Compound, Symmetry, Theory, DOS at the Fermi level [per eV per atom]
ZrFeAl3, Pnma, r2SCAN meta-GGA, 0.40